Computed values

Pb incorporated on the Al sublattice (Pb<sub>Al</sub>) (site 1 of 3) in Ag<sub>4</sub>Al<sub>3</sub> (I4mm, No. 107) (1/15 substitution) was studied in DFT (r2SCAN), where its density of states within about 0.4 eV of the Fermi level equals 0.324 states/eV per atom. the (10-11) In<sub>4</sub>Rh<sub>3</sub> surface (R-3m, No. 166) (11.5 Å thick film) was studied in HSE12s (remark: doubtful: it includes the strain energy of another functional's geometry), where its surface energy equals 1.41 J/m². Zn incorporated on the Au sublattice (Zn<sub>Au</sub>) (9-fold site) in Au<sub>3</sub>BaSi (I4mm, No. 107) (1/15 substitution) was studied in hybrid DFT (HSE06), where its density of states within about 0.4 eV of the Fermi level equals 0.323 states/eV per atom. Within hybrid DFT (HSE06), Ga<sub>2</sub>SnTi<sub>5</sub> (Fmmm, No. 69) is found to have a density of states within about 0.4 eV of the Fermi level of 0.689 states/eV per atom. The (100) surface of Cs2SnBrI3 (Immm) (5.8 Å film) was studied in hybrid DFT (HSE06), where its electron affinity equals 2.79 eV. Within DFT (PBEsol), Hg incorporated on the Cd sublattice (Hg<sub>Cd</sub>) (next to 2 S and 2 Se) in ordered Cd<sub>0.75</sub>Zn<sub>0.25</sub>S<sub>0.75</sub>Se<sub>0.25</sub> (Amm2, No. 38) (1/12 substitution) is found to have a substitution energy of 0.84 eV. A neutral vacant Y site (Va<sub>Y</sub>) (next to 4 Mg and 8 Y) in CaMgY<sub>2</sub> (P4mm, No. 99) (32-atom simulation cell) was studied in DFT (r2SCAN), where its density of states within about 0.4 eV of the Fermi level equals 1.287 states/eV per atom. The neutral C interstitial (C<sub>i</sub>) in AgMg<sub>3</sub>Rh (Cmcm, No. 63) (30-atom supercell, elemental reference states) was studied in DFT (PBEsol), where its defect formation energy equals 1.67 eV. Within TASK, the (10-10) AgF<sub>2</sub>Rb surface (R-3m, No. 166) (7.1 Å thick film) is found to have a calculated band gap of 3.10 eV. Within r2SCAN+SOC, Sc incorporated on the Zr sublattice (Sc<sub>Zr</sub>) (15-fold site) in AlNZr<sub>3</sub> (Cmcm, No. 63) (1/18 substitution) is found to have a density of states within about 0.4 eV of the Fermi level of 0.563 states/eV per atom. Cl incorporated on the N sublattice (Cl<sub>N</sub>) (3-fold site) in BaHf<sub>3</sub>N<sub>4</sub> (P6<sub>3</sub>/mmc, No. 194) (1/24 substitution) was studied in HSEsol, where its density of states within about 0.4 eV of the Fermi level equals 0.232 states/eV per atom. The (010) surface of AgTlS (Pnma) (6.5 Å film) was studied in PET-MAD-S 1.6 (machine-learned potential), where its surface energy equals 0.41 J/m².